First-principles data

Task: estimate the PBEsol result for TiW3 [C2/m].
Answer: near-Fermi-level density of states (DOS, window half-width ≈ 0.4 eV) 0.717 states/eV per atom

Q: What does HSE06 give for Al<sub>4</sub>S<sub>2</sub>Te<sub>3</sub>Se [No. 1]?
A: The calculated E<sub>gap</sub> is 3.2 eV.

Task: estimate the HSE06 result for CuGa2PSe2 [I-4m2].
Answer: calculated min. direct gap 1.277 eV and hole eff. mass (directional harmonic avg.) 0.291 m0

Q: What does optB86b-vdW+SOC give for Fe3Zn [Cmmm] (remark: doubtful)?
A: The near-Fermi-level density of states (DOS, window half-width ≈ 0.4 eV) is 1.060 states/eV per atom, the largest local spin magnetic moment μ<sub>spin</sub> is 1.746 μB and the largest orbital moment magnitude on any atom is 0.057 μB.

Task: estimate the PBEsol result for Pd<sub>3</sub>InC [No. 221].
Answer: cell volume per atom 14 Å3/atom

Q: What does PBEsol give for CsNa2CuO2 [I4/mmm]?
A: The arithmetic mean of the Voigt and Reuss shear moduli is 9.06 GPa, the VRH-averaged elastic modulus E is 25.31 GPa, the c<sub>11</sub> is 66.52 GPa, the c<sub>12</sub> is 24.56 GPa and the c<sub>13</sub> is 33.54 GPa.

Q: What does r2SCAN give for Na<sub>2</sub>Au<sub>2</sub>SnPbO<sub>4</sub> [No. 5] (on the lattice of Ag2Au2SnPbO4) (remark: without LO-TO splitting)?
A: The highest Γ-point phonon frequency is 601 cm^-1.

Q: What does PBEsol give for KAsS<sub>2</sub> [No. 164]?
A: The cell volume per atom is 23 Å3/atom.

Q: What does HISS+SOC give for NaLiSn2Br6 [R3] (on the lattice of NaLiSn2Cl6) (remark: without LO-TO splitting)?
A: The highest Γ-point phonon frequency is 252 cm^-1.

Task: estimate the r²SCAN+D3(BJ) result for Pt<sub>3</sub>RhCu<sub>2</sub>Al<sub>6</sub> [No. 107] (+1% biaxial strain in the (001) plane).
Answer: cell volume per atom 14 Å3/atom

Task: estimate the r2SCAN result for MgHfPtZn [F-43m] (at 15 GPa).
Answer: cell volume per atom 15 Å3/atom

Task: estimate the PBEsol result for Hf<sub>2</sub>ZrTiO<sub>8</sub> [No. 35] (-1.2% biaxial strain in the (001) plane).
Answer: calculated E<sub>gap</sub> 2.6 eV

Task: estimate the HSE06 result for MgNiO2 [Pmmm].
Answer: largest local spin magnetic moment μ<sub>spin</sub> 1.689 μB

Task: estimate the PBEsol result for Ba4CaSe5 [R-3m] (+3.38% shear strain between [0001] and [1-100]).
Answer: mean distance to the closest neighbouring atom 3.138 angstrom, shortest Se nearest-neighbour distance 2.991 angstrom and longest Se–neighbour distance in the first coordination sphere 3.276 angstrom

Task: estimate the PET-MAD-S 1.6 (machine-learned potential) result for ordered TiIn<sub>0.2</sub>Al<sub>0.8</sub> [No. 123].
Answer: formation energy -0.4 eV atom⁻¹

Q: What does Tersoff (force field) give for ordered Ge<sub>0.3</sub>Si<sub>0.7</sub> [No. 160] (+0.75% biaxial strain in the (0001) plane)?
A: The min. optical phonon freq. at Γ (imag. as negative) is 69.73 cm^-1.

Q: What does PET-OMat-S (machine-learned potential) give for WCu<sub>2</sub>Ni [No. 123]?
A: The min. optical phonon freq. at Γ (imag. as negative) is 91.31 cm^-1.

Task: estimate the r2SCAN result for Ag<sub>2</sub>GaBSSe<sub>3</sub> [No. 1] (-1% biaxial strain in the (001) plane).
Answer: lattice parameter a 5.672 angstrom, b lattice parameter 5.848 angstrom, c lattice constant 6.471 angstrom, mass density 5.614 g cm⁻³, mean distance to the closest neighbouring atom 2.182 angstrom and shortest Ag nearest-neighbour distance 2.474 angstrom

Q: What does r2SCAN give for Ag<sub>2</sub>ScGaSSe<sub>3</sub> [No. 1] (remark: doubtful)?
A: The hole eff. mass (directional harmonic avg.) is 1.078 m0.

Task: estimate the PET-OMat-S (machine-learned potential) result for PtNiCu<sub>2</sub> [No. 123].
Answer: c<sub>44</sub> 92.60 GPa, Hill-averaged Poisson ratio 0.342, longitudinal sound speed in the polycrystalline material 4.587 km/s, polycrystalline transverse sound velocity 2.247 km/s and θ<sub>D</sub> from the mean sound velocity 323.2 K

Task: estimate the LDA result for CsAsN<sub>2</sub> [No. 227].
Answer: arithmetic mean of the Voigt and Reuss shear moduli 74.77 GPa, VRH-averaged elastic modulus E 188.1 GPa, c<sub>11</sub> 182.2 GPa, c<sub>12</sub> 103.0 GPa and c<sub>44</sub> 114.3 GPa

Q: What does PBEsol give for TaWAl2 [Pm]?
A: The bulk modulus K is 182 GPa.

Task: estimate the BEEF-vdW result for K2AlGaTe4 [I-42m].
Answer: cell volume per atom 34 Å3/atom

Q: What does r2SCAN give for Zn3Se2Te [Imm2]?
A: The min. optical phonon freq. at Γ (imag. as negative) is 61.13 cm^-1, the orientation-averaged phonon thermal conductivity at 300 K is 12.02 W/m·K and the mean κ<sub>lat</sub> of the monoisotopic crystal at T = 300 K is 12.57 W/m·K.

Q: What does PET-MAD-S 1.6 (machine-learned potential) give for ZnO (-1.5% biaxial strain in the (10-10) plane)?
A: The energy relative to the unstrained structure is 2.878 meV/atom and the average of the two in-plane principal stresses (tension taken as positive) is -2.635 GPa.

Q: What does AM05 give for Si4GeSn3 [P2] (-1.2% uniaxial strain along [001])?
A: The near-Fermi-level density of states (DOS, window half-width ≈ 0.2 eV) is 0.036 states/eV per atom, the energy relative to the unstrained structure is 0.863 meV/atom and the uniaxial stress (tension positive) is -0.878 GPa.

Task: estimate the PBEsol result for ordered In<sub>0.4</sub>Al<sub>0.6</sub>N [No. 166].
Answer: cell volume per atom 10 Å3/atom

Q: What does rSCAN give for LiGaSeS [No. 24]?
A: The calculated E<sub>gap</sub> is 3.1 eV.

Q: What does r2SCAN give for Mo2PtRh [I4/mmm]?
A: The formation energy is -0.3 eV atom⁻¹.

Q: What does PET-OMAD-S (machine-learned potential) give for Sr2Cu2Ga [Immm]?
A: The min. optical phonon freq. at Γ (imag. as negative) is 90.96 cm^-1.

Task: estimate the PBEsol result for YCuOS [No. 129] (at 5 GPa).
Answer: cell volume per atom 14 Å3/atom

Q: What does r2SCAN give for Rh2CdGa3 [Fmmm]?
A: The mass density is 8.171 g cm⁻³, the mean distance to the closest neighbouring atom is 2.572 angstrom, the lattice parameter a is 5.679 angstrom, the b lattice parameter is 8.342 angstrom, the c lattice constant is 9.049 angstrom and the average of the 10 shortest interatomic distances from the Ga site is 2.828 angstrom.